Simulation summary

## Rh₃Zn intermetallic (Pm3̄m, #221)
LDA (VWN) results
density of electronic states g(E) within roughly 0.2 eV on either side of the Fermi level: 1.160 states/eV per atom
Fermi-surface average of vF: 3.271 10⁵ m/s

## lead fluoride PbF₃ (Fm3̄m, #225)
MS2 results
remark: doubtful: it includes the strain energy of another functional's geometry
formation energy from the elements: -2.09 eV atom⁻¹